{"compound": "Fe3Co2Ni3(110)", "space_group": "P4mm", "system": "t_film = 8.6 Å", "method": "HSE", "work function [eV]": 4.13}
{"compound": "Fe3Co4", "space_group": "R3m", "system": "neutral Co vacancy (next to 2 Co and 6 Fe), 28-atom cell", "method": "GGA-PBEsol", "mean outward shift of the defect site's first shell of neighbours [Å]": -0.070, "largest shift of a host atom [Å]": 0.095}